r2SCAN+rVV10 predicts that RbKHgBr4 [No. 11] has a mean Bader charge (Rb) of 0.86 e, a mean Bader charge (K) of 0.85 e, a mean Bader charge (Hg) of 0.65 e and a mean Bader charge (Br) of -0.59 e. r2SCAN+U+rVV10 predicts that KAgFe2I8 [P-3] has a mean Bader charge (K) of 0.90 e, a mean Bader charge (Ag) of 0.42 e, a mean Bader charge (Fe) of 1.12 e and a mean Bader charge (I) of -0.44 e. r2SCAN gives CaZn2(O2)(PO4)2 [C2/c] a mean Bader charge (Ca) of 1.68 e, a mean Bader charge (Zn) of 1.40 e, a mean Bader charge (P) of 3.88 e and a mean Bader charge (O) of -1.22 e. r2SCAN predicts that Ca2RhIrZn [No. 44] has a mean Bader charge (Ca) of 1.34 e, a mean Bader charge (Rh) of -1.14 e, a mean Bader charge (Ir) of -1.51 e and a mean Bader charge (Zn) of -0.03 e. r2SCAN+rVV10 gives EuPb2Bi [No. 123] a mean Bader charge (Eu) of 1.23 e, a mean Bader charge (Pb) of -0.28 e and a mean Bader charge (Bi) of -0.67 e. r2SCAN+rVV10 gives TlCrTe2 [No. 164] a mean Bader charge (Tl) of 0.45 e, a mean Bader charge (Cr) of 1.01 e and a mean Bader charge (Te) of -0.73 e. r2SCAN+U predicts that MgInNpCl6 [P-31c] has a mean Bader charge (Mg) of 1.74 e, a mean Bader charge (In) of 0.85 e, a mean Bader charge (Np) of 2.12 e and a mean Bader charge (Cl) of -0.79 e. r2SCAN gives CaLa3Rh4O12 [No. 6] a mean Bader charge (Ca) of 1.61 e, a mean Bader charge (La) of 2.16 e, a mean Bader charge (Rh) of 1.39 e and a mean Bader charge (O) of -1.14 e. r2SCAN+rVV10 gives Ca5Bi3F [No. 140] a mean Bader charge (Ca) of 1.40 e, a mean Bader charge (Bi) of -2.04 e and a mean Bader charge (F) of -0.91 e. r2SCAN+rVV10 gives La3As2Te [No. 164] a mean Bader charge (La) of 1.61 e, a mean Bader charge (As) of -1.76 e and a mean Bader charge (Te) of -1.32 e. r2SCAN+rVV10 gives Nb3TeCl7 [No. 164] a mean Bader charge (Nb) of 1.56 e, a mean Bader charge (Te) of -0.37 e and a mean Bader charge (Cl) of -0.62 e. r2SCAN gives alpha-Y2NCl3 a mean Bader charge (Y) of 2.10 e, a mean Bader charge (N) of -1.82 e and a mean Bader charge (Cl) of -0.79 e. r2SCAN gives Al8Ge [I4/mmm] a mean Bader charge (Al) of 0.15 e and a mean Bader charge (Ge) of -1.23 e. r2SCAN predicts that NiAuSn2 [No. 164] has a mean Bader charge (Ni) of -0.32 e, a mean Bader charge (Au) of -0.80 e and a mean Bader charge (Sn) of 0.56 e. r2SCAN predicts that Rb3LaAc2O6 [No. 12] has a mean Bader charge (Rb) of 0.80 e, a mean Bader charge (La) of 2.05 e, a mean Bader charge (Ac) of 2.17 e and a mean Bader charge (O) of -1.47 e. r2SCAN+rVV10 gives Ba2CdTe3 [No. 62] a mean Bader charge (Ba) of 1.42 e, a mean Bader charge (Cd) of 0.53 e and a mean Bader charge (Te) of -1.12 e. r2SCAN+rVV10 gives KPbAs [No. 186] a mean Bader charge (K) of 0.75 e, a mean Bader charge (Pb) of 0.19 e and a mean Bader charge (As) of -0.94 e. r2SCAN predicts that Au14SnSb [No. 38] has a mean Bader charge (Au) of -0.11 e, a mean Bader charge (Sn) of 0.84 e and a mean Bader charge (Sb) of 0.64 e. r2SCAN+rVV10 predicts that Ba3Sn2Sb2 [No. 12] has a mean Bader charge (Ba) of 1.25 e, a mean Bader charge (Sn) of -0.51 e and a mean Bader charge (Sb) of -1.38 e. r2SCAN+rVV10 predicts that Ag3CuCl4 [No. 121] has a mean Bader charge (Ag) of 0.60 e, a mean Bader charge (Cu) of 0.66 e and a mean Bader charge (Cl) of -0.61 e. r2SCAN predicts that Y3PdGa12 [No. 123] has a mean Bader charge (Y) of 1.50 e, a mean Bader charge (Pd) of -0.62 e and a mean Bader charge (Ga) of -0.32 e. r2SCAN gives La8Mg2Zn [No. 12] a mean Bader charge (La) of 0.34 e, a mean Bader charge (Mg) of -0.62 e and a mean Bader charge (Zn) of -1.50 e. r2SCAN predicts that K3Ti2TaO8 [No. 164] has a mean Bader charge (K) of 0.86 e, a mean Bader charge (Ti) of 2.19 e, a mean Bader charge (Ta) of 3.06 e and a mean Bader charge (O) of -1.25 e. r2SCAN predicts that Ir2MnAl [No. 123] has a mean Bader charge (Ir) of -1.61 e, a mean Bader charge (Mn) of 0.96 e and a mean Bader charge (Al) of 2.27 e.